Simulation summary

orthorhombic ZrSi2 (zirconium disilicide) (Fddd), (111)-oriented surface, Si termination above Si and Zr by r²SCAN => surface energy 1.17 J/m²
monoclinic zirconia, Sc_Zr–V_O center by r²SCAN => binding energy (positive if they attract) (Sc_Zr(0) + v_O(+2) → Sc_Zr–v_O(+2)) 0.48 eV, binding energy (positive if they attract) (Sc_Zr(-1) + v_O(+2) → Sc_Zr–v_O(+1)) 0.78 eV, binding energy (positive if they attract) (Sc_Zr(-1) + v_O(+1) → Sc_Zr–v_O(0)) 0.43 eV, binding energy (positive if they attract) (Sc_Zr(-1) + v_O(0) → Sc_Zr–v_O(-1)) 0.01 eV
monoclinic Sb2Se3 (antimony selenide) (C2/m), (201)-oriented surface, Se termination above Se, Sb, Sb and Se by r2SCAN+rVV10 => surface energy 0.31 J/m²
tetragonal BaMg2PtAg (I4mm), (101)-oriented surface, a half-occupied layer of Ba termination above Mg by r²SCAN => mean surface energy 0.81 J/m², mean tensile surface stress averaged over directions 0.6 N/m
Cd3O2S (Cc), N on S's site, in the growth that favours it most by r2SCAN with HSE06 band edges (remark: further charges may be stable) => formation energy with Fermi level in mid gap 3.08 eV
orthorhombic ZnPt3O6 (Cmmm), (001)-oriented surface, a half-occupied layer of Pt2O2 termination above ZnPtO4, from the bulk band edges by HSE06 => ionization potential 6.36 eV
monoclinic Cu2Al2Se3S (C2), (110)-oriented surface, S termination above Al, from the bulk band edges by HSE06 => electron affinity 3.68 eV
monoclinic SrNb5Se8 (C2/m), (20-1)-oriented surface, Sr termination above Se by r²SCAN => work function 2.92 eV
double perovskite Ca2CoTeO6, (001)-oriented surface, a half-occupied layer of Ca2O2 termination above 2 O, from the bulk band edges by r2SCAN+U => ionization potential 4.31 eV
cubic Rb2PdF6 (Fm-3m), Li_i, in the growth that favours it most by r2SCAN with HSE06 band edges (remark: further charges may be stable; Its formation energy is below zero at every Fermi level, so either the crystal takes up this defect in bulk, or a competing phase that would limit it isn't listed) => formation energy with Fermi level at valence band top (charge +1) -3.00 eV, formation energy with Fermi level at valence band top (charge 0) -0.62 eV
trigonal ordered W0.5Mo0.5S2 (P-3m1), Nb_Mo, in the growth that favours it most by r2SCAN+rVV10 with HSE06 band edges => formation energy with Fermi level in mid gap -0.31 eV
tetragonal SrNiGe3 (I4mm), dilute P dopant by r²SCAN (remark: it replaces Ge; with a chemical potential of -0.12 eV for the replaced atom) => heat of solution from its element -0.53 eV
monoclinic hafnium oxide (P21/c), C_O–Mg_Hf center by HSE06 => metastable transition level above valence band (-2/-3) 3.93 eV, metastable transition level below conduction band (-2/-3) 1.76 eV, metastable transition level above valence band (-3/-4) 3.88 eV, metastable transition level below conduction band (-3/-4) 1.81 eV
α-VO(TeO3), (010)-oriented surface, O termination above V, Te and O, from the bulk band edges by HSE06 => ionization potential 7.42 eV
Hf6InN (R-3), (3-2-12) surface, ending in Hf6InN over Hf6InN by r²SCAN => work function 3.75 eV
α-alumina, Ca_Al–V_O center by HSE06 => net spin moment (charge +2) 1 μB, net spin moment (charge +1) 0 μB, net spin moment (charge 0) 1 μB, net spin moment (charge -1) 0 μB
orthorhombic KPrF4 (Pnma), (101)-oriented surface, F termination above a half-occupied layer of F, K, a half-occupied layer of F and Pr by r²SCAN => outer atoms move out from slab middle (F) -0.23 Å
tetragonal SrCu2O4 (I41/a), Sr_i by r2SCAN with HSE06 band edges (remark: further charges may be stable) => transition level above valence band (+2/+1) 0.68 eV, transition level below conduction band (+2/+1) 1.63 eV, transition level above valence band (+1/0) 1.75 eV, transition level below conduction band (+1/0) 0.57 eV
La2MgZnSe5 (Cmc21), (100) surface, ending in La2MgZnSe5 over La2MgZnSe5 by r²SCAN => empty surface states below conduction bottom 0.26 eV, tensile surface stress averaged over directions 0.1 N/m
tetragonal MgAl2SiN4 (I-42m), (101)-oriented surface, a half-occupied layer of Mg termination above N by r²SCAN => outer atoms move out from slab middle (Mg) -0.26 Å
CrMoO4 (Cmm2), (111) surface, ending in half a plane of Cr over O and MoO by r²SCAN => filled surface states above valence top 0.65 eV, tensile surface stress averaged over directions -0.8 N/m
sodalite-type tetracalcium trialuminate, F_O, site 2a at 0 0 0, in the growth that favours it most by r2SCAN with HSE06 band edges (remark: further charges may be stable) => formation energy with Fermi level in mid gap -1.07 eV
orthorhombic La2Rh2CuGe3 (Amm2), (010)-oriented surface, La2Rh2CuGe3 termination above La2Rh2CuGe3 by r²SCAN => outer atoms move out from slab middle (Rh) -0.27 Å, outer atoms move out from slab middle (La) 0.04 Å, outer atoms move out from slab middle (Cu) 0.07 Å
monoclinic Ba2Ca(BO3)2 (C2/m), N_O, site 8j at 0.02 0.28 0.27 by r2SCAN with HSE06 band edges => unpaired electrons (charge +1) 2, unpaired electrons (charge 0) 1, unpaired electrons (charge -1) 0.00